Crystal & Space group & System & measured & Theory & Remark & Result \\
\hline
rock-salt potassium bromide & - & - & cohesive energy 140.8 kcal/mol (298 K) & AFQMC & - & atomization energy per atom 3.145 eV atom⁻¹ \\
RuBC & Pmm2, orthorhombic & 1 + 1 superlattice & - & MACE-MPA-0 (machine-learned potential) & - & VRH shear modulus G 84.88 GPa; Hill-averaged Young's modulus 234.4 GPa; highest zone-center phonon frequency of the computed cell 707.7 cm-1; ν_VRH 0.381; longitudinal sound speed in the polycrystalline material 7.425 km s⁻¹; polycrystalline shear wave velocity 3.257 km s⁻¹ \\
Lu2H2ClI3 & P3m1, trigonal & - & - & rVV10 & - & second-order elastic constant C33 37.59 GPa; second-order elastic constant C44 7.26 GPa; highest zone-center phonon frequency of the computed cell 985.3 cm-1; ν_VRH 0.269 \\
CsKCAs2 & Cm, monoclinic & 3 + 3 superlattice & - & DFT (PBEsol) & doubtful & conduction-band effective mass 1.04 m₀ \\
CaHgGe & P63/mmc, hexagonal & - & - & DFT (r2SCAN) & - & crystallographic density D_x 7.107 g/cm³; average nearest-neighbour interatomic distance 2.854 Å; unit-cell parameter a 4.531 Å; lattice constant c 8.235 Å; mean bond length at the Ca site for 12-fold coordination 3.329 Å \\
Sc2MnFeCoAl & P2/m, monoclinic & 2 + 2 superlattice & - & DFT (PBEsol) & - & mean bond length at the Mn site for 6-fold coordination 2.465 Å; mean bond length at the Fe site for 6-fold coordination 2.454 Å \\
TiTcNiAl & F-43m, cubic & - & - & DFT (LDA) & - & calculated band gap E_g 0.00 eV \\
Sc4Au2TlCd & P4/mmm, tetragonal & 2 + 2 superlattice & - & DFT (PBEsol) & - & V/N 20.3 A^3/atom \\
Li4CaPbP2H2 & C2/m & 2 + 2 superlattice & - & hybrid DFT (HSE06) & doubtful: it includes the strain energy of another functional's geometry & formation energy per atom -0.53 eV atom⁻¹ \\
Ta2S & P4/nmm, tetragonal & - & - & DFT (r2SCAN) & - & density of states within about 0.4 eV of the Fermi energy 0.468 states/eV per atom \\
ordered HfTaIn0.5Ga0.5 & P2/c, monoclinic & 2 + 2 superlattice & - & BEEF-vdW & - & density of states within about 0.4 eV of the Fermi energy 0.696 states/eV per atom \\
CdRu2P & Cmcm, orthorhombic & - & - & DFT (PBEsol) & - & density of states within about 0.4 eV of the Fermi energy 0.654 states/eV per atom \\